formula	method	d(Re-H) to the leaving ligand in the reactant [Å]	cumulative Wiberg-Mayer bond order of the leaving ligand to the remaining fragment	relaxed force constant of the dissociating bond [N/m]	Bader charge of the leaving ligand in the reactant [e]	non-ZPE-corrected dissociation energy to fragments in their unrelaxed geometries [kJ/mol]
gas-phase reaction ReO3H → ReO3 + H	PBE0-D3(BJ)	1.666	0.76	270	-0.22	348